Simulation summary

| Formula | System | Theory | Mean length of the Cd atom's bonds to the host (in the top atomic layer) [Å] | Mean length of the Cd atom's bonds to the host (in the second atomic layer (a fourfold site next to one cation)) [Å] | Mean length of the Cd atom's bonds to the host (in the second atomic layer (a fourfold site next to two cations)) [Å] | Mean length of the Cd atom's bonds to the host (in the second atomic layer (a threefold site next to one cation)) [Å] | Mean length of the Cd atom's bonds to the host (in the fourth atomic layer) [Å] | Mean length of the Cd atom's bonds to the host (in the sixth atomic layer) [Å] |
|---|---|---|---|---|---|---|---|---|
| bare InP (001) slab with a mixed-dimer 2×4 reconstruction | neutral Cd atom on In's site, 2.77 nm² cell | r²SCAN+rVV10 | 2.76 | 2.55 | 2.71 | 2.64 | 2.59 | 2.56 |